| crystal | symmetry | functional | formation energy [eV/atom] |
|---|---|---|---|
| Cu2 La1 O4 Y1 | C2/m, no. 12 | SevenNet-0 (machine-learned potential) | -2.38 |